According to SCAN, Hf3TiO8 (Amm2, orthorhombic) (on the lattice of Hf3ZrO8) (remark: doubtful) has a me* of 2.65 m_0.
According to LDA, lead zirconate titanate 50/50 (Pb2ZrTiO6) (I4/m, tetragonal) (+1.5% biaxial strain in the (001) plane) (remark: doubtful: the result may have an error that comes from the set-up or the analysis) has a me* of 0.76 m_0.
According to PBEsol, Na2Li3F5 (I4/mmm) (+3% biaxial strain in the (001) plane) has a me* of 0.77 m_0.
According to LAK, TiGeSi2N4O2 (P1) (remark: doubtful) has a me* of 1.71 m_0.